DFT results

Q: What does r2SCAN+rVV10 give for atomic Cl/InAs(110), clean surface (adsorbate density 0.64 nm^-2) (remark: a self-trapped state could be lower; the gap nearly closes, so it's sensitive to the cell and method)?
A: The shortest bond from adsorbate Cl to surface In is 2.40 Å.